- rutile TiO2 with 4 Sb for Ti and 1 Ti vacancy in 16 formula units, lowest arrangement found, stress-free, space group C2/m: r²SCAN+rVV10 (remark: not checked against measurements; the rutile cell can't hold a distortion that may lower it) average Sb–ligand bond length 1.978 angstrom, shortest bond distance involving antimony 1.918 angstrom, CN_eff(Sb) 6, largest deviation of Sb from its ideal lattice site 0.09 angstrom, average Ti–ligand bond length 1.943 angstrom, shortest bond distance involving titanium 1.778 angstrom
- Ir(cod)(Cp)* + O* → Ir(cyclo[CCH2CH2CHCHCH2CH2CH])(Cp)* + OH* on Ir(211), cod: 1,5-cyclooctadiene: harmonic transition-state theory on RPBE//rev-vdW-DF2 (remark: an adsorbate's ring lies on the surface, and has nearly left its metal; the barrier may be far too high, as the path may not begin at the reactant's lowest pose) log10 k_fwd (s⁻¹ per site, unit coverages) at 200 °C -10.6, log10 k_fwd (s⁻¹ per site, unit coverages) at 300 °C -6.5, log10 k_fwd (s⁻¹ per site, unit coverages) at 400 °C -3.6
- Mn-doped Σ3 (112)[1-10] symmetric tilt grain boundary of fcc Rh, substituting for Rh, 2.83 solute atoms per nm²: PBEsol + Landauer transport (remark: the same calculation in r2SCAN missed its lab check on pure metals' clean boundaries; the solute hardly binds there; the solute's site lies off the boundary plane; what a magnetic solute adds depends strongly on the functional; may not be converged) impurity-induced excess boundary resistance (resistance × area) 0.077 fΩ m², specific resistance (resistance × area) 0.462 fΩ m², average electron reflection coefficient 51.6 %, area-normalised Landauer conductance, G/A 1.115 ×10¹⁵ S/m²
- gaseous GeCl4(NH3), name: amminetetrachlorogermanium: binary-encounter-Bethe (BEB) theory on Hartree-Fock orbitals with an ωB97M-V threshold (remark: this method missed its lab check) σ_max (total electron-impact ionization) 18.0 Å²
- HF2⁻-mediated Si–O bond scission in the SiO2 model cluster Si(OSiH3)F2-OSiH3 in water, no further explicit waters, etchant at 1 mol/L, associative path: ωB97M-V/SMD//B3LYP-D4 (remark: this method missed its lab check; with so few waters the separated reactants lie too high, so the etchant seems too reactive) electronic energy ΔE of the third TS (rupture of the Si–O bond) measured from the isolated reactants -67.9 kJ/mol, E_elec(PC) rel. to isolated reactants -90.9 kJ/mol
- amorphous oxide of In and Ga in the atomic ratio 1:2, O atom (bonded to 1 In and 2 Ga; 3.43 Å from the defect) at interstitial H (charge -1; as H on metal; nearest metals Ga at 1.8 Å, In at 2.0 Å, In at 2.1 Å, Ga at 3.0 Å and Ga at 3.6 Å): r2SCAN (remark: such values missed their lab check; a learned potential made the glass; usually not the lowest form at this charge) ¹⁷O C_Q 5.09 MHz, η (EFG) 0.35
- α-cristobalite SiO2(101) with 4.9 single silanols per nm², band of the skeletal bend at CH bonded to two C and Hf (the lower in wavenumber of 2 such; 2 modes per cell) at the reacting site before the step O-Hf(C5H5)(NMe2)(OH)* + H2O → O-Hf(C5H5)(OH)2* + HNMe2 (earlier: HfCp(NMe2)3 binds at O-H and loses NMe2 as HNMe2, then H2O replaces the grafted group's NMe2 with OH, releasing HNMe2), 1.6 nm² cell: rev-vdW-DF2 (remark: not checked against measurements) infrared intensity I⊥ (per cell, field perpendicular to the surface plane) 0.8 km/mol
- AlN (aluminium nitride), Pd(Al), charge -1, spin 1, about Cs symmetry, nucleus: Pd with 4 N at 2.13 to 2.16 Å, part of the defect and with the most spin: PBEsol on HSE06 geometries Voronoi spin population of the atom 0.996 electrons
- a single W adatom at a B step (with a triangular microfacet) of Mg(0001): RPBE (remark: the same calculation in r2SCAN+rVV10 missed its lab check on barriers; the adatom is metastable, as it's lower once it enters or rearranges the surface; functionals disagree on its spin) upper-terrace diffusion barrier (hopping) 0.077 eV, diffusion barrier for hopping along the lower step edge 0.153 eV, interlayer diffusion barrier by the exchange (push-out) mechanism, from the upper step edge 0.019 eV, ΔEES for the exchange mechanism, ETS(descent) − ETS(terrace) -0.059 eV
- bare Cu(111), surface Cu atom (bonded to 9 Cu, and to Ta of the adsorbate; 0.1 Å above the adsorbate-free surface's top heavy atom) beside the adsorbed product of the step Ta(NMe2)5 → Ta(NMe2)4* + NMe2*, coverage 1.14 per nm²: r²SCAN on r²SCAN+rVV10 geometries (remark: the product may have lower forms) net Bader charge of the copper atom in the ground state -0.17 e, net Bader charge of the core-ionized copper atom, core-hole charge included 0.28 e
- monoclinic hafnium dioxide, S(O)-Sr(Hf) complex, charge +1, spin 1/2, on the O site with 3 Hf at a mean 2.08 Å, about C1 symmetry, nucleus: Hf with 7 O at 2.09 to 2.25 Å and 1 S at 2.57 Å, 2.57 Å from the atom with the most spin: HSE06 (remark: this charge is never the stable one; the isotropic part lacks core polarization) Hf-177 isotropic HFCC -6.34 MHz, ¹⁷⁷Hf anisotropic hyperfine parameter b (A∥ = a + 2b) 0.41 MHz
- barium and tungsten co-doped HfO2, monoclinic P21/c polymorph, 6.25% and 6.25% of cation sites respectively, stress-free, one quasi-random Hf28Ba2W2O64 cell: HSE06 (remark: not checked against measurements) ⟨ε∞⟩ 4.29
- H/Ag(111) with 6.9 H atoms nm⁻² adsorbed on the originally clean surface, 0.86 nm² cell: r²SCAN+rVV10 (remark: from a provisional projection) mean H–Ag pair ICOHP at the fcc adsorption site (added H coordinated by 3 Ag) -1.23 eV, mean H–Ag bond index ICOBI at the fcc adsorption site (added H coordinated by 3 Ag) 0.18
- SiICH3* → SiCH3* + I* on Si/Ti-terminated Ti5Si3(0001): rev-vdW-DF2 (remark: this method missed its lab check; the program warned about an electronic state; the saddle is mainly another motion than the bond's breaking) Ea from the adsorbed reactant 0.69 eV
- zinc-blende GaAs (space group F-43m), N on As's site next to a vacancy of As, charge +3, atom: N with 4 Ga at 1.97 to 2.12 Å, part of the defect: PBEsol ΔSCF on r²SCAN geometries (remark: such values missed their lab check; one k-point can split like atoms by about 0.3 eV) N 1s XPS chemical shift vs. N on the As site (q = 0) 0.70 eV
- clean InN (11-20), reaction C3H8(g) → CH(CH3)2* + H* (dissociative adsorption; CH(CH3)2 goes to the In atom and H to the N atom) at two bonded surface atoms (bare In and bare N), 1.40 nm² cell: rev-vdW-DF2//r²SCAN+rVV10 (remark: not checked against measurements) adsorption energy prior to reaction, negative for binding -0.38 eV, ΔE_rxn from the separated reactants to the product, at the most favourable site found -0.93 eV
- polar o-HfO2 with 6.25% of the cations replaced by Sn, (111) film at 0% biaxial strain, one quasi-random Hf30Sn2O64 cell, uniform polarization reversal with oxygen crossing the cation planes, through Pbcm: LDA (remark: not checked against measurements) ferroelectric switching barrier 169.1 meV per formula unit, energy difference between the reversed and initial states at fixed dopant positions 0.2 meV per formula unit, half the switched polarization along c 68.6 μC cm⁻²
- Ge(111) with 100% of its topmost atoms present as Ge–H (one H each), band of the rock of CH3 bonded to N (mixed with the antisymmetric deformation of CH3 bonded to N; the highest in wavenumber of 3 such; 3 modes per cell) at the reacting site after the step Ge-H* + Hf(NMe2)4 → Ge-Hf(NMe2)3* + HNMe2, 1.2 nm² cell: rev-vdW-DF2 (remark: not checked against measurements; the product may have lower forms) infrared intensity I⊥ (per cell, field perpendicular to the surface plane) 11 km/mol
- hexagonal Al3Ir (space group P63/mmc), freestanding 0.83 nm thick membrane with (10-10) surface orientation, made, 7 atomic layers, both faces Al-terminated, 300 K, current along [0001]: r2SCAN (remark: not checked against measurements) ballistic conductance per unit width for a Fermi level shift of -0.2 eV 2.68 G₀/nm, ballistic conductance per unit width for a Fermi level shift of -0.1 eV 2.21 G₀/nm, ballistic conductance per unit width for a Fermi level shift of +0.1 eV 1.23 G₀/nm, ballistic conductance per unit width for a Fermi level shift of +0.2 eV 1.22 G₀/nm
- hcp-Ru STGB (20-21)[1-210] with Sn solute, one solute atom per 0.72 nm²: RPBE (remark: the same calculation in r2SCAN missed its lab check) impurity segregation energy from substitutional solution in bulk ruthenium, energetically most favourable site (negative if bound) -0.95 eV
- 4H-carborundum, S(C)-v(Si) complex, on the hexagonal site of C and the quasi-cubic site of Si, net spin 2 μB at charge 0 and 1 μB at charge -1: HISS (remark: the spin is unsure; this method missed its lab check) (0/1-) defect level above the top of the valence band 2.21 eV, (0/1-) defect level below the bottom of the conduction band 1.47 eV
- β-Si3N4(0001) with 6.0 F and 6.0 NH per nm², ligand transfer F* + AlCl2(CH3) → Cl* + AlFCl(CH3), which hands Cl to a top Si atom (originally bonded to 3 N and 1 F), 1.50 nm² cell: HSE06-D3(BJ)//r²SCAN+rVV10 (remark: r2SCAN+rVV10 missed its lab check on barriers; a higher saddle may lie on the way; a lower path may exist) intrinsic barrier from the adsorbed state 1.54 eV, TS energy relative to separated reactants 0.55 eV, ETS − E_products(ads) 1.24 eV
- HfO2/nitrided-SiO2 gate stack on Si(001), O atom (bonded to 2 Si at 1.64 to 1.66 Å with an angle of 139°; 2.0 Å from the defect's centre; 0.1 Å into the Si from the Si/SiO2 interface at the channel's lower face) at a Si dangling bond (backed by two Si and one O) with added F (charge 0; 0.2 Å into the amorphous SiO2 from the Si/SiO2 interface at the channel's lower face) in a stack: HSE06 (remark: one small model of the interface) q_O (IAO, ground state) -0.88 e
- gaseous B(SiH3)2, name: bis(silyl)boron: G0W0@ωB97X-D3(BJ)//ωB97X-D3(BJ) (remark: not checked against measurements) vertical ionization energy from occupied level 7 (counted from the HOMO, degenerate levels as one) 14.6 eV, vertical ionization energy from occupied level 8 (counted from the HOMO, degenerate levels as one) 18.1 eV, vertical ionization energy from occupied level 9 (counted from the HOMO, degenerate levels as one) 18.6 eV, vertical ionization energy from occupied level 10 (counted from the HOMO, degenerate levels as one) 18.9 eV
- an adatom of Sb on free-standing monolayer 1T-ZrS2: HSE06 (remark: not checked against measurements) binding energy of the free neutral atom to the sheet (positive if bound) 0.56 eV
- F-43m AlP containing 3.8×10²⁰ cm⁻³ of Cd_Al defects (1.56% of Al sites), periodic array of neutral dopants, at the undoped r2SCAN lattice, no spin-orbit coupling: r2SCAN (remark: not checked against measurements; its carriers are neither clearly free nor bound) vVB/vVB,0 after unfolding, at the one-hole-per-dopant energy 0.78, Bloch spectral weight retained by the unfolded valence band at the level corresponding to one hole per dopant 55 %, Cd contribution to the valence band at the one-hole-per-dopant level 7.1 %, pristine-crystal projected weight of the VB on the substituted atom at the level one hole per dopant would reach 0.3 %
- initial complex formed between SiBr2(NH2)2 and NH3 in the gas phase before protolytic cleavage to SiBr(NH2)3 and HBr, singlet: ωB97X-D3(BJ) Si–Br separation for the bond that undergoes scission in the reaction 2.41 angstrom, Mayer bond index of the Si-Br bond that the reaction cleaves 0.84, H–N separation for the bond that undergoes scission in the reaction 1.02 angstrom, Mayer bond index of the H-N bond that the reaction cleaves 0.93, silicon–nitrogen distance for the bond that the reaction forms 1.91 angstrom, Mayer bond order of the new Si–N bond made by the reaction 0.76
- ordered Hf0.5Zr0.5O2 (space group Pc), C(O)-Y(Zr) complex, polar orthorhombic phase, Hf and Zr in alternate (001) planes, charge 0, spin 1/2, on the O site with 2 Hf and 1 Zr at a mean 2.11 Å, about C1 symmetry, nucleus: Hf with 6 O at 2.05 to 2.24 Å and 1 C at 2.17 Å, 2.17 Å from the atom with the most spin: PBEsol on HSE06 geometries (remark: this charge is never the stable one) Voronoi spin population of the atom -0.005 electrons
- otherwise hydrogen-covered GaN(000-1) surface, reaction C2H5* + H* → C2H6(g) (recombinative desorption) at two neighbouring top atoms (N-C2H5 and N-H), H on three top atoms in four, 1.05 nm² cell: r²SCAN+rVV10 (remark: its electronic state is in doubt) QTAIM (Bader) charge of the reacting H atom at the transition state 0.23 e, QTAIM (Bader) charge of the reacting C atom at the transition state -0.08 e
- H3PO4-promoted Si–N hydrolysis of the silicon nitride model cluster Si(NH2)3-NH2 in water, 3 further explicit waters, etchant at 1 mol/L, associative path: PBE0-D3(BJ)/SMD//B3LYP-D4 (remark: this method missed its lab check; in ωB97M-V/SMD it lies below a neighboring minimum, so is no barrier from that side) G(TS2, 2 H transfers) − G(separated reactants) at 25 °C -29.1 kJ/mol
- Si(001)-(2×1) slab with the remaining surface sites passivated by hydrogen, band of the Ge-H stretch of GeH bonded to three Si (one mode per cell) at the reacting site after the step H2O(g) → OH* + H* (at the two atoms of one dimer (bare Si and bare Ge)), 2.4 nm² cell: PBEsol (remark: the product may have lower forms) mean internuclear distance r of the bonds taking part in the stretch 1.545 angstrom
- amorphous In-Ga-Zn oxide (In:Ga:Zn = 3:1:1), In atom (bonded to 4 O at 2.05 to 2.10 Å), defect-free, quenched sample 5: LAK on r²SCAN geometries (remark: such values missed their lab check, which had only other elements; a learned potential made the glass) ¹¹⁵In NMR quadrupolar coupling parameter C_Q 222 MHz